First-principles data

| compound | space group | case | functional | remark | result |
|---|---|---|---|---|---|
| VWNb2Se8 | Cmmm | - | r²SCAN+rVV10 | - | D(E) averaged from about 0.4 eV below to about 0.4 eV above EF 0.598 states/eV per atom; DOS spin polarization near EF 5.46 %; maximum local spin moment 1.912 μ_B |
| Re2W2S5Te3 | P3m1 | +1% biaxial strain parallel to (0001) | revTPSS | - | D(E) averaged from about 0.4 eV below to about 0.4 eV above EF 0.375 states/eV per atom |
| FeLaSe3 | Pnma | alternating spin-up and spin-down (001) planes | DFT (PBEsol) | - | D(E) averaged from about 0.4 eV below to about 0.4 eV above EF 0.849 states/eV per atom; maximum local spin moment 2.765 μ_B; energy relative to the ferromagnetically initialized state 9.27 meV per Fe atom |
| In5C3As | P63mc | - | DFT-LDA | - | D(E) averaged from about 0.4 eV below to about 0.4 eV above EF 0.141 states/eV per atom |
| Ba4TeSI2 | Cmmm | - | DFT (PBEsol) | - | D(E) averaged from about 0.4 eV below to about 0.4 eV above EF 0.407 states/eV per atom; relative energy vs. P2/m ordering 40.72 meV per atom |
| In2Pu | Cmmm | - | PBEsol+SOC | not the ground state | D(E) averaged from about 0.4 eV below to about 0.4 eV above EF 1.832 states/eV per atom; maximum local spin moment 4.763 μ_B; maximum on-site orbital magnetic moment (absolute value) 2.519 μ_B |
| ZnPt2Cr | P4/mmm | - | BEEF-vdW | - | D(E) averaged from about 0.4 eV below to about 0.4 eV above EF 0.700 states/eV per atom; maximum local spin moment 2.651 μ_B |
| VNb2N3 | Cm | under uniaxial strain of +2.4% in the [100] direction | r2SCAN meta-GGA | - | D(E) averaged from about 0.4 eV below to about 0.4 eV above EF 0.260 states/eV per atom; E_strained − E_unstrained 9.293 meV per atom; tension-positive uniaxial stress 12.50 GPa |
| CuCoO4 | I41md | P = 16 GPa | DFT (PBEsol) | - | D(E) averaged from about 0.4 eV below to about 0.4 eV above EF 0.659 states/eV per atom; DOS spin polarization near EF -12.93 %; maximum local spin moment 0.828 μ_B |
| Ti2MgO4 | Fd-3m | under uniaxial strain of -1.2% in the [111] direction | GFN1-xTB (tight binding) | - | D(E) averaged from about 0.4 eV below to about 0.4 eV above EF 1.091 states/eV per atom; E_strained − E_unstrained 0.576 meV per atom; tension-positive uniaxial stress -1.842 GPa |
| Fe9Al2Zn | P-3m1 | - | LDA (VWN) | - | D(E) averaged from about 0.4 eV below to about 0.4 eV above EF 0.890 states/eV per atom; DOS spin polarization near EF -10.07 %; maximum local spin moment 2.223 μ_B |
| Si5C | P2/m | - | DFT-LDA | - | D(E) averaged from about 0.4 eV below to about 0.4 eV above EF 0.113 states/eV per atom |
| Hf9Pd11 | I4/m | - | DFT (PBEsol) | - | D(E) averaged from about 0.4 eV below to about 0.4 eV above EF 0.725 states/eV per atom |
| Ti2WV3C6 | P-3m1 | - | HSE06 hybrid DFT | - | D(E) averaged from about 0.4 eV below to about 0.4 eV above EF 0.321 states/eV per atom |
| Co2Ru2MoNb | Cm | -1% biaxial strain parallel to (001) | DFT (PBEsol) | - | D(E) averaged from about 0.4 eV below to about 0.4 eV above EF 1.044 states/eV per atom; E_strained − E_unstrained 4.243 meV per atom; average in-plane stress (σxx + σyy)/2 (tensile > 0) -5.023 GPa |
| MnIn3Cd2S8 | R-3m | in the unit cell of Mg2In3MnS8 | DFT (PBEsol) | - | D(E) averaged from about 0.4 eV below to about 0.4 eV above EF 0.221 states/eV per atom; DOS spin polarization near EF 24.89 %; maximum local spin moment 3.511 μ_B |